Within r²SCAN, the 13 O atoms (those within 4 Å of the defect) at an O vacancy holding one H (charge +1; as H on metal; the missing O was bonded to 1 In, 1 Ga and 2 Zn; nearest metals Ga at 1.9 Å, Zn at 2.1 Å, Zn at 2.5 Å, In at 2.6 Å and Ga at 3.5 Å) in a-InGaZnO4 obtained at a quenching rate of 3 K ps⁻¹ (remark: not checked against measurements; a learned potential made the glass; without the cell's charged background, about 0.2 eV higher per unit of positive charge) is found to have a mean initial-state O 1s core-level shift (CLS) in binding energy vs. the same atoms without the defect of 0.09 eV.